Simulation summary

According to PBEsol, the (100) surface of CdHg2Zn2Se5 [Imm2] (4.2 Å film) has an E_surf of 0.24 J/m2.

At the rev-vdW-DF2 level, the (110) surface of CoPt₂Ge₄ [No. 12] (film thickness 9.5 Å) (remark: doubtful: it includes the strain energy of another functional's geometry) shows an E_surf of 1.39 J/m2.

At the r2SCAN level, the (111) surface of L12 Co₃Pd (film thickness 4.1 Å) shows an E_surf of 1.91 J/m2.

According to HSEsol, the (010) surface of Ga₃NP₂ [No. 44] (film thickness 21.9 Å) (remark: doubtful: it includes the strain energy of another functional's geometry) has an E_surf of 0.97 J/m2.

According to HSE06, the (100) surface of ordered Cd₀.₆Hg₀.₄S₀.₈Se₀.₂ [No. 119] (film thickness 8.3 Å) has an E_surf of 0.29 J/m2.

At the HSE06 level, the (112̄0) surface of WCo [No. 166] (film thickness 5.4 Å) (remark: doubtful: it includes the strain energy of another functional's geometry) shows an E_surf of 2.77 J/m2.

According to r2SCAN, the (112̄0) surface of RbNbCl₆ [No. 166] (film thickness 9.6 Å) has an E_surf of 0.04 J/m2.

According to LDA, the (11-20) surface of Li2Ba2SbBi [P-6m2] (12.3 Å film) (remark: doubtful: it includes the strain energy of another functional's geometry) has an E_surf of 0.71 J/m2.

At the HSE06 level, the (010) surface of CaMg₂S₃ [No. 71] (film thickness 10.8 Å) shows an E_surf of 0.38 J/m2.

At the r2SCAN+SOC level, the (100) surface of Hf3Al2 [P42/mnm] (7.5 Å film) (remark: doubtful: it includes the strain energy of another functional's geometry) shows an E_surf of 2.16 J/m2.

According to LDA, the (0001) surface of Ni3Ge2 [R-3m] (18.3 Å film) (remark: doubtful: it includes the strain energy of another functional's geometry) has an E_surf of 1.87 J/m2.

According to LDA, the (100) surface of Ta₅Cr [No. 12] (film thickness 9.7 Å) (remark: doubtful: it includes the strain energy of another functional's geometry) has an E_surf of 2.75 J/m2.